DFT results

With r²SCAN+rVV10, we obtain for the etch step (*N)2(*NH)Si(NH2) + HF(g) → (*N)(*NH)SiF(NH2) + *NH (HF breaking the Si-N back bond (to *N)) on β-Si3N4(0001) with 6.0 NH2 and 6.0 NH per nm² (1.50 nm² cell) a length of the new Si-F bond in the product of 1.61 Å and a length of the new N-H bond in the product of 1.02 Å.